DFT results

r2SCAN gives vacancy-assisted diffusion of substitutional selenium on silicon sites in 4H-CSi (path: the lowest for long-range travel within one plane, charge +1) (remark: a rival form or path lies close; the supercell may bias an open shell's anisotropy; not checked against measurements) a biaxial strain sensitivity of the activation energy for migration, (001) plane, tension positive of -312 meV/%, a min. dE_m/dε over orientations (uniaxial stress ∥ [100], tensile ε > 0) of -186 meV/% and an upper limit over orientations of the slope of hopping barrier versus tensile strain, uniaxial loading along [100] of -14 meV/%.

PBEsol predicts that interstitial molybdenum (Moᵢ) diffusion in baddeleyite-type HfO₂ (path: the lowest for long-range travel along one line, charge +2) (remark: a rival form or path lies close; the supercell may bias an open shell's anisotropy; not checked against measurements) has a biaxial strain sensitivity of the activation energy for migration, (001) plane, tension positive of -167 meV/% and a strain derivative of the migration barrier for uniaxial stress along [100] (tensile strain positive) of -107 meV/%.